Relaxed structures from a DFT study of As on N's site next to Cd on Ga's site in GaN (P63mc)

They can include metastable forms, forms that only their symmetry keeps from distorting, and reference structures, such as a clean host or a free molecule. Many lattices were held, and may come from another functional. Learned potentials proposed many of the starting structures, and made any amorphous part.

A supercell with the defect (1 As, 1 Cd, 77 Ga and 77 N atoms, charge +1), relaxed in r2SCAN:
156
Lattice="11.1438 -2.7574 5.1846 -1.592 -8.2721 10.3692 6.3679 -5.5148 -10.3692" pbc="T T T"
N 8.014 -6.538 -8.42
Ga 6.359 -7.354 -7.777
N 9.538 -7.366 -5.829
N 12.675 -7.363 -5.833
N 6.36 -7.344 -5.831
N 4.743 -4.613 -5.814
Ga 6.38 -9.185 -5.2
Ga 4.764 -6.461 -5.174
Ga 7.955 -6.458 -5.175
Ga 11.113 -6.437 -5.184
N 6.399 -9.167 -3.253
N 6.364 -3.68 -3.271
N 15.851 -9.295 -3.235
N 9.546 -9.191 -3.23
N 12.714 -9.201 -3.233
N 4.772 -6.438 -3.233
N 7.95 -6.424 -3.236
N 11.087 -6.426 -3.237
N 14.196 -6.43 -3.234
N 3.185 -3.685 -3.235
Ga 14.265 -10.184 -2.59
Ga 7.963 -10.109 -2.588
Ga 11.127 -10.12 -2.591
Ga 4.789 -10.017 -2.643
Ga 15.605 -7.527 -2.551
Ga 9.523 -7.355 -2.588
Ga 12.635 -7.364 -2.588
Ga 6.369 -7.335 -2.59
Ga 4.78 -4.598 -2.605
Ga 7.957 -4.586 -2.608
N 6.618 -13.008 -0.704
N 4.781 -9.823 -0.702
N 4.794 -4.598 -0.656
N 7.969 -4.577 -0.66
N 7.962 -10.113 -0.632
N 11.143 -10.111 -0.64
N 14.313 -10.115 -0.642
N 9.55 -7.352 -0.639
N 12.72 -7.354 -0.64
N 3.159 -7.292 -0.643
N 6.395 -7.299 -0.647
N 11.145 -4.6 -0.648
N 3.223 -1.883 -0.648
Cd 4.779 -11.946 -0.502
Ga 8.044 -11.954 0.001
Ga 14.326 -11.95 -0.01
Ga 11.179 -11.946 0.002
Ga 9.558 -9.187 0.004
Ga 12.727 -9.189 0.004
Ga 6.409 -9.124 0.001
Ga 4.782 -6.426 -0.008
Ga 7.978 -6.404 -0.005
Ga 11.135 -6.433 0.006
Ga 14.298 -6.426 0.01
Ga 3.202 -3.703 -0.009
Ga 6.376 -3.679 -0.008
Ga 1.635 -0.982 -0.002
N 9.559 -14.712 1.946
N 14.322 -11.924 1.936
N 4.783 -6.431 1.948
N 7.993 -6.403 1.943
N 3.201 -3.72 1.941
N 6.377 -3.678 1.945
N 9.56 -3.692 1.929
As 4.772 -11.951 1.959
N 8.086 -11.946 1.953
N 11.197 -11.938 1.952
N 9.561 -9.185 1.955
N 12.73 -9.178 1.951
N 3.121 -9.088 1.952
N 6.435 -9.095 1.952
N 1.553 -6.398 1.952
N 11.147 -6.428 1.954
Ga 6.675 -13.041 2.637
Ga 9.647 -12.878 2.599
Ga 12.763 -12.864 2.599
Ga 7.977 -10.104 2.598
Ga 11.15 -10.104 2.594
Ga 14.314 -10.088 2.595
Ga 4.777 -9.759 2.637
Ga 3.145 -7.267 2.593
Ga 6.41 -7.278 2.597
Ga 9.561 -7.348 2.593
Ga 12.732 -7.347 2.595
Ga 1.58 -4.574 2.586
Ga 4.792 -4.603 2.592
Ga 7.967 -4.587 2.594
Ga 11.147 -4.594 2.593
Ga 3.233 -1.911 2.593
Ga 6.364 -1.846 2.588
N 14.082 -15.761 4.478
N 1.595 -10.113 4.54
N 7.96 -10.109 4.547
N 11.139 -10.108 4.547
N 6.36 -7.36 4.544
N 9.55 -7.355 4.546
N 3.18 -7.343 4.541
N 12.728 -7.333 4.543
N 1.594 -4.588 4.535
N 4.768 -4.603 4.542
N 7.923 -4.641 4.54
N 11.141 -4.585 4.55
N 6.399 -12.882 4.558
N 9.563 -12.87 4.55
N 12.743 -12.868 4.555
N 4.771 -10.08 4.558
Ga 4.772 -11.95 5.148
Ga 12.656 -14.71 5.183
Ga 7.987 -11.934 5.2
Ga 11.148 -11.941 5.195
Ga 14.297 -11.877 5.185
Ga 3.159 -9.174 5.195
Ga 6.386 -9.186 5.2
Ga 9.554 -9.189 5.19
Ga 12.714 -9.163 5.184
Ga 7.951 -6.459 5.19
Ga 1.596 -6.419 5.174
Ga 4.776 -6.435 5.185
Ga 11.137 -6.429 5.186
Ga 3.185 -3.685 5.188
Ga 6.354 -3.685 5.18
Ga 9.508 -3.734 5.183
N 7.959 -11.939 7.142
N 11.135 -11.941 7.145
N 3.182 -9.192 7.137
N 6.364 -9.208 7.142
N 9.546 -9.193 7.142
N 7.944 -6.483 7.138
N 1.624 -6.422 7.119
N 4.782 -6.439 7.132
N 11.129 -6.428 7.138
Ga 0.081 -7.397 7.723
Ga 9.544 -12.867 7.772
Ga 12.723 -12.861 7.778
Ga 1.603 -10.126 7.778
Ga 4.772 -10.122 7.766
Ga 7.963 -10.106 7.789
Ga 11.131 -10.104 7.786
Ga 3.203 -7.354 7.779
Ga 6.354 -7.375 7.775
Ga 9.55 -7.361 7.784
N 4.786 -10.119 9.714
N 7.971 -10.102 9.747
N 11.142 -10.107 9.748
N 3.25 -7.362 9.724
N 6.384 -7.358 9.72
N 9.559 -7.354 9.746
Ga 7.966 -11.951 10.35
Ga 11.14 -11.958 10.352
Ga 3.199 -9.199 10.36
Ga 6.361 -9.189 10.353
Ga 9.556 -9.187 10.395
N 11.153 -11.979 12.3
N 6.348 -9.177 12.302
N 9.562 -9.184 12.4
Ga 7.894 -10.146 12.906
